DFT results

[r2SCAN meta-GGA] Fe4 Ir1 Ni1 Si2 [P-4m2]: absolute local spin moment on Ni including SOC = 0.56 μ_B, absolute local spin moment on Ir including SOC = 0.35 μ_B, net spin magnetic moment including spin–orbit interaction = 10.72 μB per formula unit